Calculated properties

Crystal; System; Method; Remark; Result
tBuCOOH adsorbed on diamond(100)-(2×1), with one H on each dimer atom; coverage 0.99 per nm², intact; HSE06-D3//r2SCAN+rVV10; not checked against measurements; adsorption energy (negative if bound) -0.41 eV
PO(OMe)3 adsorbed on bare Cu(111); coverage 1.14 per nm², intact; rev-vdW-DF2; the same calculation in r2SCAN+rVV10 missed its lab check; adsorption energy (negative if bound) -0.77 eV
BuSH adsorbed on Si(100)-(2×1), with one Cl on each dimer atom; coverage 0.85 per nm², intact; HSE06-D3//r2SCAN+rVV10; not checked against measurements; adsorption energy (negative if bound) -0.39 eV
HCOOH on a-SiO₂ with 2.1 Me3SiO and 2.1 OH per nm²; coverage 0.69 per nm², intact; RPBE-D3//r2SCAN+rVV10; "not checked against measurements; distant slab atoms move, so it may depend on the cell's size; one small patch, and a learned potential made the glass; the surface is metastable, as it has a lower form; at best metastable, as a reacted form is lower in r2SCAN+rVV10"; adsorption energy (negative if bound) -0.50 eV
N₂O adsorbate on a bare α-Al₂O₃(0001) slab; coverage 0.73 per nm², intact; RPBE-D3//r2SCAN+rVV10; -; adsorption energy (negative if bound) -0.49 eV
Mo(C₆H₆)₂* on H-precovered Mo(110), 4.6 H nm⁻²; 1.75 nm² cell; RPBE//rev-vdW-DF2; the same calculation in rev-vdW-DF2 missed its lab check on clean surfaces; "adsorption energy (negative if bound) -0.10 eV; change in adsorption energy from the clean surface (positive if weaker) 0.07 eV"
W(NtBu)2(NMe2)2 adsorbed on bare Ir(111); coverage 0.63 per nm², intact; r2SCAN+rVV10; this method missed its lab check; adsorption energy (negative if bound) -3.89 eV
Hf(MeCp)2Me(OMe) adsorbed on hydroxylated monoclinic HfO2(-111), with 2.3 terminal OH and 2.3 bridging OH per nm²; coverage 0.76 per nm², intact; HSE06-D3//r2SCAN+rVV10; not checked against measurements; adsorption energy (negative if bound) -1.71 eV
trisilylamine adsorbed on fluorinated monoclinic ZrO2(-111), with 18.0 F per nm²; coverage 0.75 per nm², intact; HSE06-D3//r2SCAN+rVV10; "not checked against measurements; the surface is metastable, as it has a lower form; a bond of the surface opens"; adsorption energy (negative if bound) -0.89 eV
adsorbed TaF₄ on ε-TaN(101̄1) (N termination); -; r2SCAN+rVV10//rev-vdW-DF2; the same calculation in rev-vdW-DF2 missed its lab check; "adsorption energy (negative if bound) -4.91 eV; formation energy (against Ta(s), HF(g) and H2(g)) -8.04 eV"
AlCl3 adsorbed on 4H-SiC(0001), with one H on each top Si atom; coverage 1.02 per nm², intact; rev-vdW-DF2//r2SCAN+rVV10; "not checked against measurements; counts from the monomer, though the vapour can be largely dimers"; adsorption energy (negative if bound) -0.43 eV
ZrCl₄ on bare C-type (bixbyite) In₂O₃(111); coverage 0.56 per nm², intact; r2SCAN+rVV10; "not checked against measurements; partly dissociated, with a bond stretched by over 18%; at best metastable, as a reacted form is lower in r2SCAN+rVV10"; adsorption energy (negative if bound) -2.85 eV